DFT results

At the HSE06 level, the magnesium chromium tin selenide MgCr2SnSe6 (R3) shows a calculated E_g of 0.9 eV. At the HSE06 level, V2BrCl3 (C2/m) shows a calculated E_g of 4.2 eV. At the HSE06 level, As2Se2Cl (P-1) shows a calculated E_g of 2.2 eV. At the HSE06 level, BaBiAs (P21/m) shows a calculated E_g of 0.0 eV. According to HSE06, Pt5SnSi (P4/mmm) has a calculated E_g of 0.0 eV. At the HSE06 level, the copper rhodium oxide Cu3RhO6 (R3) shows a calculated E_g of 1.1 eV. According to HSE06, C6H6ClN3 (P21/c) has a calculated E_g of 3.9 eV. At the HSE06 level, the cobalt iron selenide CoFeSe2 (P-4m2) shows a calculated E_g of 1.6 eV. According to HSE06, Li2LaCeS4 (P2/m) has a calculated E_g of 2.7 eV. At the HSE06 level, Pb2CuO2Cl2 (I4/mmm) shows a calculated E_g of 2.7 eV. According to r²SCAN, LuSc(BO3)2 (R-3) has a calculated E_g of 5.0 eV. At the GW (G₀W₀@r2SCAN) level, Bi2Se2S (R-3m) shows a calculated E_g of 0.9 eV. According to r²SCAN, Li2PbMg3O6 (C2/m) has a calculated E_g of 2.6 eV. At the HSE06 level, Na4LiPa3Te8 (R-3m) shows a calculated E_g of 0.0 eV. At the HSE06 level, the rhenium nitride Re2N (P63/mmc) shows a calculated E_g of 0.0 eV. According to r²SCAN, Co4NiPt4 (I4/mmm) has a calculated E_g of 0.0 eV. At the r²SCAN level, intermetallic CrRh (Cmmm) shows a calculated E_g of 0.0 eV. At the HSE06 level, BaEuCl2F2 (P4mm) shows a calculated E_g of 3.2 eV. At the HSE06 level, Hf3N2 (R3m) shows a calculated E_g of 0.0 eV. According to HSE06, the sodium protactinium uranium nitride Na4Pa3UN8 (R-3m) has a calculated E_g of 3.1 eV. According to HSE06, PbFCl-type CaBrF (P4/nmm) has a calculated E_g of 6.6 eV. According to HSE06, the lithium cadmium uranium chloride Li2CdUCl8 (P2/m) has a calculated E_g of 3.1 eV. According to r²SCAN, intermetallic MgZrIn2 (P4/mmm) has a calculated E_g of 0.0 eV. According to HSE06, Li2BrCl (P3m1) has a calculated E_g of 6.4 eV.